DFT results

Calculations on K2HgSiTe4 (P4/nbm) (P-42m order with 100% unlike pairs) with LDA yield a directionally averaged hole effective mass (harmonic mean) of 1.005 mₑ.
With PBEsol+D3(BJ), we obtain for ordered Ga0.5Al0.5P0.5As0.5 (P3m1, #156) (under biaxial strain of -1.5% in the (0001) plane) a directionally averaged hole effective mass (harmonic mean) of 0.213 mₑ, an energy relative to the unstrained structure of 5.911 meV per atom and an avg. in-plane stress (+ = tension) of -2.960 GPa.
Calculations on Au2CdSiS2Se2 (Fmm2, #42) with HSE06 (remark: doubtful) yield a directionally averaged hole effective mass (harmonic mean) of 0.529 mₑ.
Calculations on Cs2Na3Br5 (C2/m) with PBEsol (remark: doubtful) yield a directionally averaged hole effective mass (harmonic mean) of 1.337 mₑ.